DFT results

formula; space group; functional; remark; atomic volume [Å^3/atom]
tetragonal PbCd₄Te₅; I4/m, no. 87; r2SCAN meta-GGA; -; 29.4
hexagonal Sc₃RuGa₂Zn₃; P6̄2m, no. 189; HSE06 hybrid DFT; -; 17.6
monoclinic RbAg₃Te₂; C2/m, no. 12; SCAN+rVV10; -; 34.3
tetragonal La₄Al₂O; I4/mmm, no. 139; r²SCAN+D3(BJ); -; 28.4
monoclinic CaSnGe₃O₉; C2, no. 5; HSE06 hybrid DFT; -; 13.1
Si4CGe3; P3m1; r2SCAN meta-GGA; -; 18.5
Fe3Pd2Ni2; P-1; MACE-MPA-0 (machine-learned potential); -; 12.9
hexagonal MgPdGa; P6̄2m, no. 189; DFT (PBEsol); -; 16.0
tetragonal La₂Cu₄As₃; I4̄m2, no. 119; PET-OMat-S (machine-learned potential); -; 19.6
AlInGa2P3Sb; Pm; PET-OMat-S (machine-learned potential); -; 24.3
Cu2SnSSe2; Cmc21; r²SCAN+D3(BJ)-ATM; -; 21.9
CsClF2; Pnnm; r2SCAN meta-GGA; doubtful: it relaxed to a cell whose proportions differ from the given one's by over 8%; 26.4
tetragonal Cs₂MgBr₄; I4/mmm, no. 139; HSE06 hybrid DFT; -; 37.6
monoclinic V₃WRh₈; C2/m, no. 12; r2SCAN meta-GGA; -; 13.8
Bi2O2BrI; P4mm; rVV10; -; 23.6
tetragonal ordered Zr₀.₅Ti₀.₅NiGe; P4̄m2, no. 115; r2SCAN meta-GGA; -; 15.8
orthorhombic BaAg₂InSn; Imm2, no. 44; PET-MAD-S 1.6 (machine-learned potential); -; 27.1
tetragonal ordered SrS₀.₂Se₀.₈; I4/mmm, no. 139; DFT (PBEsol); -; 29.2
tetragonal MgHfSb; P4/nmm, no. 129; DFT-LDA; -; 21.7
orthorhombic Sr₂CdO₃; Immm, no. 71; MACE-MPA-0 (machine-learned potential); -; 16.1
Ba3RaTe4; Pm-3m; DFT (PBEsol); -; 42.8
BaHfP2O8; C2/m; DFT (PBEsol); -; 14.7
orthorhombic ordered Zr₀.₅Ti₀.₅GeO₄; Cmm2, no. 35; DFT (PBEsol); -; 10.5
trigonal Al₂BP₂As; P3m1, no. 156; r2SCAN meta-GGA; -; 18.4